First-principles data

| Compound | Symmetry | System | Theory | Remark | Result | lab value |
|---|---|---|---|---|---|---|
| monoclinic potassium gadolinium palladium oxide KGdPdO$_3$ | C2/m | - | DFT-PBEsol | - | largest local magnetic moment (spin contribution) 6.837 μ_B | - |
| tetragonal CrPO$_5$ | P4/n | atomically thin sheet, layer number N = 1 | hybrid DFT (HSE06) | - | E$_{vac}$ − E$_{CBM}$ 5.27 eV | - |
| tetragonal ordered W$_{0.5}$Mo$_{0.5}$Ge$_{0.5}$Si$_{1.5}$ | P4mm | neutral Ge$_\text{Mo}$, 24-atom supercell, referenced to the pure elements | DFT (r2SCAN) | - | formation energy E$_f$ 6.03 eV | - |
| hexagonal Mg-Pd-Al compound Mg$_2$PdAl(0001) surface | P6$_3$/mmc | 12.9 Å thick film | DFT-PBEsol | - | surface energy per unit area 0.88 J m-2 | - |
| RuRh3 | P63/mmc | (0001) surface, 4.3 Å film | DFT-PBEsol | - | work function Φ 5.31 eV | - |
| BaSr2Zn | C2/m | neutral Zn vacancy, 32-atom cell | HISS | - | density of states within about 0.4 eV of the Fermi energy 0.891 states/eV per atom | - |
| monoclinic AlGa$_7$N$_5$As$_3$ | Cm | neutral V$_\text{As}$ (site 3 of 3), 32-atom supercell, referenced to the pure elements | MACE-MPA-0 (machine-learned potential) | - | formation energy E$_f$ 0.03 eV | - |
| TlSe-type In$_{0.5}$Ga$_{0.5}$Te | - | P$_\text{In}$, substituted fraction x = 1/8 | MS-PBEl | doubtful: the moment doesn't fit the electron count, so bands are partly filled on this k-mesh | M$_{tot}$ per cell 1.75 μ_B; largest local magnetic moment (spin contribution) 0.572 μ_B | - |
| β-CuCNS | P6$_3$mc | vanadium substituting for Cu, substituted fraction x = 1/8 | DFT-PBEsol | - | ΔE$_{sub}$ 1.37 eV | - |
| tetragonal Ba-Ir-Sn compound BaIr$_2$Sn$_2$(100) surface | I4/mmm | 6.7 Å thick film | DFT-PBEsol | - | mean nearest-neighbour (NN) spacing 2.723 angstrom; distance between the top and bottom atomic planes of the slab 4.889 angstrom; minimum atomic pair distance r$_{min}$ 2.526 angstrom | - |
| tetragonal platinum tin phosphide Pt$_5$SnP | P4/mmm | neutral V$_\text{Sn}$, periodic cell with 28 atoms | rev-vdW-DF2 | - | density of states within about 0.4 eV of the Fermi energy 0.290 states/eV per atom | - |
| monoclinic ordered Ga$_2$Se$_{1.5}$S$_{0.5}$Te | Cm | - | PET-MAD-S 1.6 (machine-learned potential) | - | B$_0$ 27 GPa | - |
| hexagonal La-In-Sn compound La$_6$InSn$_2$(10$\bar{1}$0) surface | P$\bar{6}$2m | 7.5 Å thick film | DFT (r2SCAN) | - | surface energy per unit area 0.90 J m-2 | - |
| monoclinic ordered CaBr$_{1.5}$Cl$_{0.5}$ | Pm | - | HSE06@PBE | - | computed largest gap near E$_F$ 5.953 eV; computed HOMO-LUMO gap 5.953 eV | - |
| orthorhombic PbSbO$_2$I(100) surface | Cmcm | 5.7 Å thick film | HISS | - | E$_{vac}$ − E$_{CBM}$ 4.48 eV | - |
| WSnS4 | Pmmn | sheet, 1 layer | optB86b-vdW | doubtful: it includes the strain energy of another functional's geometry | formation enthalpy -0.37 eV/atom | - |
| monoclinic potassium mercury telluride K$_2$HgTe$_2$ | C2/m | - | PBEsol+D3 | doubtful: it includes the strain energy of another functional's geometry | formation enthalpy -0.65 eV/atom | - |
| orthorhombic calcium manganese oxide Ca$_2$MnO$_4$(010) surface | Pbam | 9.2 Å thick film | PBEsol+U | - | largest local magnetic moment (spin contribution) 3.195 μ_B | - |
| tetragonal Si$_2$C(110) surface | I4$_1$/amd | 8.0 Å thick film | HSE03 | - | work function Φ 5.10 eV | - |
| trigonal indium aluminum phosphide InAl$_2$P$_3$ | P3m1 | Ge$_\text{Al}$ (site 4 of 4), substituted fraction x = 1/16 | SCAN+rVV10 | doubtful: the moment doesn't fit the electron count, so bands are partly filled on this k-mesh | computed HOMO-LUMO gap 0.000 eV | - |
| monoclinic sodium ruthenium lead oxide NaRuPb$_2$O$_6$(001) surface | P2$_1$/c | 16.1 Å thick film | DFT (r2SCAN) | - | work function Φ 4.50 eV | - |
| tetragonal Cr-Mn-Co compound CrMn$_2$Co(110) surface | P4/mmm | 6.0 Å thick film | optPBE-vdW | doubtful | density of states within about 0.2 eV of the Fermi energy 0.941 states/eV per atom; degree of spin polarisation around E$_F$ -0.69 %; largest local magnetic moment (spin contribution) 2.801 μ_B | - |
| Hf2CuGa2 | P4/mbm | (100) surface, 12.7 Å film | PET-OMAD-S (machine-learned potential) | - | surface energy per unit area 2.05 J m-2 | - |
| tetragonal zirconium vanadium nitride ZrVN$_2$ | I4$_1$/amd | Cr$_\text{V}$, substituted fraction x = 1/8 | DFT-PBEsol | not the ground state | density of states within about 0.4 eV of the Fermi energy 0.646 states/eV per atom; degree of spin polarisation around E$_F$ 34.04 %; M$_{tot}$ per cell 9.892 μ_B; largest local magnetic moment (spin contribution) 2.233 μ_B | - |
| rhombohedral Y$_8$As$_3$PS$_4$ | R$\bar{3}$m | neutral V$_\text{S}$ (site 2 of 2), periodic cell with 32 atoms | DFT (r2SCAN) | - | density of states within about 0.4 eV of the Fermi energy 0.332 states/eV per atom | - |
| monoclinic potassium mercury selenide KHgSe(001) surface | C2/m | 7.2 Å thick film | DFT (r2SCAN) | - | ionization potential 3.48 eV | - |
| tetragonal indium phosphide InP(001) surface | P4$_2$/mnm | 14.6 Å thick film | DFT-PBEsol | - | surface energy per unit area 0.66 J m-2 | InP (F-43m): surface energy = 0.86 J/m² (single crystal, (110) face, indentation bend fracture) |
| orthorhombic In$_7$NP$_6$ | Imm2 | neutral V$_\text{In}$ (site 4 of 4), 28-atom supercell, referenced to the pure elements | SCAN+rVV10 | doubtful: it includes the strain energy of another functional's geometry | formation energy E$_f$ 4.23 eV | - |
| hexagonal zirconium ruthenium selenide Zr$_6$RuSe$_2$ | P$\bar{6}$2m | - | rMS-RPBEl | - | density of states within about 0.4 eV of the Fermi energy 0.763 states/eV per atom | - |
| half-Heusler ZnLiAs(110) surface | F$\bar{4}$3m | 16.6 Å thick film | DFT-PBEsol | - | E$_{vac}$ − E$_{CBM}$ 3.17 eV | - |
| orthorhombic TiLaO$_3$ | - | Ru$_\text{Ti}$, substituted fraction x = 1/8 | r2SCAN+rVV10 | - | density of states within about 0.4 eV of the Fermi energy 0.274 states/eV per atom; degree of spin polarisation around E$_F$ 79.92 %; M$_{tot}$ per cell 5.993 μ_B; largest local magnetic moment (spin contribution) 0.668 μ_B | - |
| trigonal Co-Ni compound Co$_2$Ni$_7$(11$\bar{2}$0) surface | P$\bar{3}$1m | 4.2 Å thick film | HSE12 | doubtful: it includes the strain energy of another functional's geometry | surface energy per unit area 1.74 J m-2 | - |